We ran r²SCAN on Sc8C2N3 (C2/m) and found that its mean interband ε2 from 800 to 2500 nm is 12.